DFT results

Compound	System	Method	Remark	E_seg vs. slab center (negative favors segregation) [eV per La]
m-ZrO2 (001) slab in vacuum (P21/c, 6 cation layers)	dopants in the second cation layer: 1 La for Zr and 1 interstitial H in a bare 2×1 cell of 54 Å²	r2SCAN on r2SCAN+rVV10 geometries	the same calculation in r2SCAN+rVV10 missed its lab check	-0.929
Pca2_1 Hf0.5Zr0.5O2 (010) slab in vacuum (6 cation layers)	polar axis c, Hf and Zr in alternate planes, 2×1 cell, bare, doped with 1 La for Hf and 1 interstitial H per 53 Å² cell, dopants in the outermost cation layer	PBEsol on r2SCAN+rVV10 geometries	the same calculation in r2SCAN+rVV10 missed its lab check; the doped film is only metastable with the dopants in the middle; includes a lasting rearrangement of the host with the dopants in the middle	-1.502
freestanding (0001)-oriented film of wurtzite AlN (P63mc, 7 cation layers thick)	2×2 periodicity with 3 × (OH⁻ on the positive-polarization face + H⁺ on the negative-polarization face), La_Al doping of 1 per 33 Å² cell in the outermost cation layer at the negative-polarization face	r2SCAN+rVV10	this method missed its lab check; includes a lasting rearrangement of the host	-2.237
Pca2_1 HfO2 (111) slab in vacuum (6 cation layers)	polar axis [001], 1×2 slab with 2 OH⁻ added to the positively poled face and 2 H⁺ to the negatively poled face, 2 Hf replaced by La and 1 O removed per 90 Å² cell, La in the outermost cation layer of the positively poled face	r2SCAN+rVV10	this method missed its lab check	-2.366